C15 ZrMn2 in Fd-3m
functional: PBEsol
remark: doubtful
maximum local spin moment: 0.797 Bohr magnetons

orthorhombic CoC4N2H4Br2 in Cmmm
functional: LDA
maximum local spin moment: 0.765 Bohr magnetons

trigonal LaMnSbO6 in P312, (0001) in-plane biaxial strain of +1%
functional: r2SCAN+rVV10
maximum local spin moment: 2.655 Bohr magnetons
orbital moment of the most magnetic element: -0.019 Bohr magnetons
strain energy per atom: 2.412 meV atom⁻¹
half-trace of the in-plane stress tensor (compression negative): 2.938 GPa

rhombohedral Mg2CdCo4O7 in R3m
functional: r2SCAN
maximum local spin moment: 2.630 Bohr magnetons

trigonal Zr2TiVS8 in P-3m1, under 1 GPa pressure
functional: BEEF-vdW
maximum local spin moment: 1.164 Bohr magnetons

NaCrO2 in C2/m
functional: SCAN+rVV10
maximum local spin moment: 2.788 Bohr magnetons

monoclinic LiCrS2 in C2/m, under 6 GPa pressure
functional: PBEsol+U
maximum local spin moment: 2.755 Bohr magnetons
experimental value: LiCrS2 (P-3m1) at ambient pressure: ordered moment = 2.26 μB (for Cr, powder neutron diffraction)

tetragonal BaEuCu2Se2F2 in P4mm
functional: WC
maximum local spin moment: 6.776 Bohr magnetons

monoclinic MoTlOCl4 in C2, under uniaxial strain of +1% in the [001] direction
functional: r2SCAN+rVV10
maximum local spin moment: 0.837 Bohr magnetons
strain energy per atom: 0.190 meV atom⁻¹
σ (uniaxial, tension positive): 0.314 GPa

GdTiO3 in P63/mmc
functional: HSE06
maximum local spin moment: 6.835 Bohr magnetons

orthorhombic Lu3FeO6 in Cmc21
functional: r2SCAN
maximum local spin moment: 3.938 Bohr magnetons
median energy of optical excitations: 8.979 eV

cubic MgCr5O8 in F-43m
functional: LDA
maximum local spin moment: 3.398 Bohr magnetons